First-principles data

* slab model of the orthorhombic Pca21 HfO₂ (100) surface (free-standing, 6 cation layers), polar axis c, with 1 × (O replaced by 2 Cl) on each face per 25 Å² cell: r²SCAN+rVV10 (remark: not checked against measurements) surface formation energy (mean of both faces, relative to the crystal and free HCl and H2O at 0 K) 1.26 J/m^2, energy with respect to the bulk monoclinic (P21/c) phase and isolated HCl and H₂O molecules at 0 K 376.6 meV per cation, ΔE_bulk of the parent phase relative to the m-phase (P21/c) 44.8 meV per cation, surface reaction energy for HCl on the bare film, per O swapped for 2 Cl with H₂O eliminated (negative if downhill) -1.141 eV, abs(E_vac(top face) − E_vac(bottom face)) 0.00 eV, IP − IP_bare (each from the bulk valence band edge and averaged over both faces) 0.59 eV